Computed values

Calculations on elpasolite Cs<sub>2</sub>NaLaCl<sub>6</sub> with DFT (r2SCAN) yield an ion-clamped dielectric constant of 2.66.
With DFT (r2SCAN), we obtain for tetragonal BiGa<sub>2</sub>Se<sub>4</sub> [P4/nnc, No. 126] an ion-clamped dielectric constant of 8.00.